According to LDA, ordered RuGa0.5Al0.5 (space group P4/mmm) has a second-order elastic constant C13 of 180.9 GPa, a second-order elastic constant C33 of 353.6 GPa, a second-order elastic constant C44 of 136.0 GPa, an isotropic Poisson ratio (VRH) of 0.294, a longitudinal acoustic velocity (polycrystalline average) of 6.401 km/s and a speed of sound (shear waves, polycrystal) of 3.456 km/s.